Computed values

r2SCAN meta-GGA gives Th3As3Te [R3c] a volume of 26 Å³/atom.